* HoCrB4 (Pbam): r2SCAN largest sphere-integrated spin magnetic moment (4f moments omitted) 1.62 μB, E(best non-AM order) − E(best AM order) -198 meV per magnetic atom
* Tb3MnB7 (Cmcm): r2SCAN largest sphere-integrated spin magnetic moment (4f moments omitted) 1.73 μB
* BaSm2CoO5 (Immm): r2SCAN+U largest sphere-integrated spin magnetic moment (4f moments omitted) 2.46 μB
* DyMn4Al8 (I4/mmm): r2SCAN largest sphere-integrated spin magnetic moment (4f moments omitted) 2.74 μB, E(best non-AM order) − E(best AM order) -67 meV per magnetic atom
* PrMn2Si2 (I4/mmm): r2SCAN largest sphere-integrated spin magnetic moment (4f moments omitted) 3.46 μB
* 6H-perovskite Ba3HoRu2O9: r2SCAN largest sphere-integrated spin magnetic moment (4f moments omitted) 1.36 μB, E(best non-AM order) − E(best AM order) -92 meV per magnetic atom
* SmCrB4 (Pbam): r2SCAN largest sphere-integrated spin magnetic moment (4f moments omitted) 1.77 μB, E(best non-AM order) − E(best AM order) -225 meV per magnetic atom
* orthorhombic Nd2NiO4 (Cmce): r2SCAN+U largest sphere-integrated spin magnetic moment (4f moments omitted) 1.61 μB, mean spin-splitting energy over the uppermost 1 eV of the occupied bands 0.013 eV, average spin splitting in the lowest 1 eV of unoccupied states 0.025 eV, E(best non-AM order) − E(best AM order) -0.1 meV per magnetic atom